Computed values

A Cd–In defect pair (Cd_Ga–In_Ga) in wurtzite gallium nitride [P6_3mc] (charge +1, spin 1, about C1 symmetry, nucleus: In with 4 N at 2.10 to 2.12 Å, part of the defect, 5.15 Å from the atom with the most spin) was studied in HSE06 (remark: the isotropic part lacks core polarization), where its isotropic ¹¹⁵In hyperfine coupling a equals -80.9 MHz and its axial ¹¹⁵In hyperfine coupling b (A∥ = a + 2b) equals 2.44 MHz.

Within HSE06, a W atom occupying an In lattice site (W_In) in IGZO (InGaZnO4) [P2/m] (Ga and Zn ordered in rows, charge +2, spin 1/2, on the In site with 6 O at a mean 2.19 Å, about Ci symmetry, nucleus: In with 6 O at 2.13 to 2.30 Å, 3.34 Å from the atom with the most spin, mean of 2 alike) (remark: sensitive to the k-mesh; the isotropic part lacks core polarization) is found to have an isotropic ¹¹⁵In hyperfine coupling a of 39.8 MHz and an axial ¹¹⁵In hyperfine coupling b (A∥ = a + 2b) of 0.63 MHz.

An As atom occupying an In lattice site (As_In) in zinc-blende indium phosphide [F-43m] (charge +1, spin 1/2, about Td symmetry, nucleus: In with 4 P at 2.56 Å, 4.97 Å from the atom with the most spin, mean of 12 alike) was studied in DD-PBE0 on HSE06 geometries (remark: the isotropic part lacks core polarization), where its isotropic ¹¹⁵In hyperfine coupling a equals -3.67 MHz and its axial ¹¹⁵In hyperfine coupling b (A∥ = a + 2b) equals -0.12 MHz.

Within r2SCAN on HSE06 geometries, Cd on In's site in bixbyite In2O3 [Ia-3] (charge +1, spin 1, on the In site with 6 O at a mean 2.19 Å, about C2 symmetry, nucleus: In with 6 O at 2.15 to 2.27 Å, 2.27 Å from the atom with the most spin, mean of 2 alike) (remark: a lower, rearranged state exists; the isotropic part lacks core polarization) is found to have an isotropic ¹¹⁵In hyperfine coupling a of -40.8 MHz and an axial ¹¹⁵In hyperfine coupling b (A∥ = a + 2b) of -0.66 MHz.